DFT results

Within r2SCAN+D3(BJ), Na$_2$AgAl$_3$O$_6$ in #15 is found to have a formation energy per atom of -2.57 eV/atom. Pt$_6$TiSi$_2$ in #174 was studied in GGA-PBE (remark: doubtful: it includes the strain energy of another functional's geometry), where its formation energy per atom equals -0.60 eV/atom. RbLiTaNbO$_6$ in #160 was studied in revTPSS (remark: doubtful: it includes the strain energy of another functional's geometry), where its formation energy per atom equals -2.50 eV/atom. Sr$_2$TiBiO$_6$ in #123 was studied in GGA-PBEsol, where its formation energy per atom equals -2.44 eV/atom. Within WC, Ge4STe3 in Pm (remark: doubtful: it includes the strain energy of another functional's geometry) is found to have a formation energy per atom of -0.13 eV/atom. In2GaAl2Sb5 in R3m was studied in GGA-PBE (remark: doubtful: it includes the strain energy of another functional's geometry), where its formation energy per atom equals -0.12 eV/atom. SnPtS$_4$ in #164 was studied in PET-MAD-S 1.6 (machine-learned potential) (remark: doubtful: it includes the strain energy of another functional's geometry), where its formation energy per atom equals -0.49 eV/atom. AlBN2 in P3m1 was studied in PET-MAD-S 1.6 (machine-learned potential) (remark: doubtful: it includes the strain energy of another functional's geometry), where its formation energy per atom equals -0.70 eV/atom. Within r2SCAN meta-GGA, HfZr$_2$NbN$_4$ in #65 (remark: doubtful: it includes the strain energy of another functional's geometry) is found to have a formation energy per atom of -1.79 eV/atom. Ag$_2$AuBi in #216 was studied in PBE+D3(BJ) (remark: doubtful: it includes the strain energy of another functional's geometry), where its formation energy per atom equals 0.12 eV/atom. Within GGA-PBEsol, GeSiO$_4$ in #150 is found to have a formation energy per atom of -2.17 eV/atom. LiAgB2C2 in Imm2 was studied in GGA-PBE (remark: doubtful: it includes the strain energy of another functional's geometry), where its formation energy per atom equals 0.04 eV/atom. Within PET-OMat-S (machine-learned potential), A15 Cr3Pt in Pm-3n (started as Pm-3n) is found to have a formation energy per atom of 0.00 eV/atom. Within r2SCAN+D3(BJ), zirconium germanate (ZrGeO$_4$) in #65 is found to have a formation energy per atom of -2.70 eV/atom. Within DFT-LDA, MgCdZnSe$_3$ in #156 is found to have a formation energy per atom of -0.77 eV/atom. Within r2SCAN meta-GGA, Cd4SSeTe2 in #6 (remark: doubtful: it includes the strain energy of another functional's geometry) is found to have a formation energy per atom of -0.51 eV/atom.